{"compound": "Ta₅GeB₂", "space_group": "I4/mcm", "method": "r2SCAN meta-GGA", "calculated E_gap [eV]": 0.00}
{"compound": "Sc3Au4Zn2", "space_group": "Amm2", "method": "r²SCAN, quasi-harmonic to first order", "mean linear thermal expansion coefficient at 300 K from r2SCAN [×10⁻⁶ K⁻¹]": 13.8, "average linear thermal expansion coefficient from 300 to 1000 K calculated with r2SCAN [×10⁻⁶ K⁻¹]": 14.3, "r2SCAN-calculated mean Grüneisen constant at 300 K": 1.97, "thermal pressure coefficient αK_T at 300 K calculated with r²SCAN [MPa/K]": 4.35}
{"compound": "SiSb", "space_group": "P-6m2", "method": "r2SCAN meta-GGA", "crystal density [g cm⁻³]": 3.78, "formation energy with respect to competing phases [meV per atom]": 122, "atomisation energy per atom [eV per atom]": 3.48}
{"compound": "tetragonal double perovskite Ba₂YTaO₆", "method": "r²SCANh", "atomic volume [A^3/atom]": 15.0}
{"compound": "calcium zinc oxide (Ca₃ZnO)", "space_group": "Pm3̄m", "method": "r2SCAN meta-GGA", "magnetic moment [μB per atom]": 0.00}
{"compound": "ScCo₃GeC", "space_group": "P6/mmm", "method": "r2SCAN meta-GGA", "magnetic moment [μB per atom]": 0.00}
{"compound": "NiAs-type FeSb", "space_group": "P63/mmc", "system": "u: 6.8, double counting: fixed, kelvin: 600", "method": "r²SCAN+DMFT at 600 K with U = 6.8 eV and a fixed double counting", "magnetic-ion PDOS normalized to the total DOS at the poorer DMFT gap edge (0 when the gap is absent or determined by a wide band) [%]": 0.00}
{"compound": "magnesium vanadium oxide (Mg₃V₂O₈)", "space_group": "Cmce", "method": "r²SCAN, of the electrons alone, at long wavelengths", "optical refractive index": 1.890, "birefringence": 0.025}